Q: What does vdW-DF3-opt2 give for Br substituting for Te (2-fold site) in a sheet of GeTe (1 in 16) (remark: doubtful)?
A: The E_vac − E_F is 4.41 eV.

Task: estimate the BLYP result for a (110) film of Ti3W2Zn (about 9 Å thick).
Answer: E_vac − E_F 3.68 eV

Task: estimate the LDA+SOC result for a (0001) film of Fe (about 8 Å thick, with Ag for the outermost Fe).
Answer: E_vac − E_F 5.16 eV

Task: estimate the HSE06 result for the (1 0 0) IrCo7Ni2 surface (C2/m, No. 12) (18.7 Å film).
Answer: E_vac − E_F 4.49 eV

Q: What does AM05 give for the (1 0 0) Mn4RhCo3 surface (I4/mmm, No. 139) (6.1 Å film)?
A: The E_vac − E_F is 4.60 eV.

Task: estimate the LDA result for the (3 1 1) PtIn2 surface (Fm-3m, No. 225) (5.8 Å film).
Answer: E_vac − E_F 4.40 eV

Q: What does r2SCAN+SOC give for the (10-10) Ti3Mo3Ge2Si surface (P-62m, No. 189) (18.1 Å film)?
A: The E_vac − E_F is 4.22 eV.

Task: estimate the PBEsol result for a (110) film of HfZr2Ag (about 9 Å thick, with Sc for the outermost Zr).
Answer: E_vac − E_F 3.37 eV

Q: What does HSE06 give for the (1 0 0) ZrIn3 surface (I4/mmm, No. 139) (10.6 Å film)?
A: The E_vac − E_F is 4.20 eV.

Task: estimate the PBEsol result for the (1 1 0) Ti3Fe4Ga surface (P4/mmm, No. 123) (6.2 Å film).
Answer: E_vac − E_F 4.65 eV

Task: estimate the PBEsol result for a (110) film of CaPtZn3 (about 10 Å thick ({112} on the underlying tetragonal axes), with Ba for the outermost Ca).
Answer: E_vac − E_F 2.90 eV

Q: What does HSE06 give for the (1 0 0) Au6CuIn2 surface (P42/mnm, No. 136) (8.8 Å film) (remark: doubtful)?
A: The E_vac − E_F is 4.41 eV.

Task: estimate the r²SCAN result for the (0 1 0) W2Mo2Co surface (Cm, No. 8) (7.8 Å film).
Answer: E_vac − E_F 3.83 eV

Q: What does HSE06 give for the (0 0 1) YMnGe surface (P4/nmm, No. 129) (14.3 Å film) (remark: doubtful)?
A: The E_vac − E_F is 2.77 eV.

Task: estimate the r²SCAN result for the (110) surface of Sr2PdAg (Fm-3m) (7.9 Å film).
Answer: E_vac − E_F 2.63 eV

Task: estimate the r²SCAN result for a neutral selenium-on-gallium antisite in a sheet of GaSe (36-atom cell) (remark: doubtful).
Answer: E_vac − E_F 5.39 eV

Task: estimate the r2SCAN+D3(BJ)-ATM result for the (10-10) Sc4IrCu2Zn surface (R-3m, No. 166) (4.0 Å film).
Answer: E_vac − E_F 3.17 eV

Task: estimate the HSE12s result for the (1 0 0) Ba2Y2Bi2S surface (I4/mmm, No. 139) (7.7 Å film).
Answer: E_vac − E_F 2.75 eV

Q: What does HSE06 give for the (1 0 0) PtAu surface (Cmmm, No. 65) (9.7 Å film)?
A: The E_vac − E_F is 5.01 eV.

Q: What does LDA give for a (111) film of Cu3Sn (about 9 Å thick, with Pt for the outermost Sn)?
A: The E_vac − E_F is 5.28 eV.

Q: What does r²SCAN give for the (0 1 0) Ca3Pd2Sn3 surface (C2/m, No. 12) (6.9 Å film)?
A: The E_vac − E_F is 3.87 eV.

Task: estimate the rev-vdW-DF2 result for the (110) surface of Sr2MgZn (P4/mmm) (5.5 Å film).
Answer: E_vac − E_F 2.60 eV

Q: What does SCAN+rVV10 give for the (100) surface of HfTa6Mo2 (C2/m) (9.8 Å film)?
A: The E_vac − E_F is 4.03 eV.

Task: estimate the r²SCAN result for the (1 0 0) Nb2Pd surface (I4/mcm, No. 140) (9.5 Å film).
Answer: E_vac − E_F 4.13 eV

Q: What does HISS give for a (100) film of MgLaIrGe2 (about 12 Å thick, with Sc for the outermost La)?
A: The E_vac − E_F is 3.92 eV.

Q: What does r²SCAN give for the (0001) Au3Cu3Ga surface (P63/m, No. 176) (6.7 Å film)?
A: The E_vac − E_F is 5.02 eV.

Task: estimate the MS0 result for the (1 1 0) ordered Ba0.5Ca0.5Au surface (Fm-3m, No. 225) (8.0 Å film).
Answer: E_vac − E_F 2.48 eV

Q: What does r2SCAN+D3(BJ) give for a sheet of TaSnPt2Se8 (Pm) (2 layers)?
A: The E_vac − E_F is 5.07 eV.

Task: estimate the HSE06 result for the (0 1 0) HfZr2MoC4 surface (C2/m, No. 12) (8.1 Å film).
Answer: E_vac − E_F 3.30 eV

Task: estimate the PBEsol result for the (1 0 0) YNi4Sn6 surface (I-42m, No. 121) (10.1 Å film).
Answer: E_vac − E_F 4.36 eV

Task: estimate the HSE06 result for the (1 1 0) SrFeN2 surface (P21/c, No. 14) (8.8 Å film).
Answer: E_vac − E_F 2.01 eV

Task: estimate the PBEsol result for the (10-10) surface of W6Ag (R-3) (10.3 Å film).
Answer: E_vac − E_F 4.75 eV